Simulation summary

[hybrid DFT (HSE06)] monoclinic HfO2 (#14), pair made of a Sr-for-Hf substitution and a Ta-for-Hf substitution (Sr_Hf–Ta_Hf), charge 0, spin 1/2, about C1 symmetry, nucleus: Hf with 7 O at 2.02 to 2.46 Å, 2.03 Å from the atom with the most spin (remark: the isotropic part lacks core polarization): A_iso(¹⁷⁷Hf) = -23.9 MHz, ¹⁷⁷Hf anisotropic hyperfine parameter b (A∥ = a + 2b) = -0.90 MHz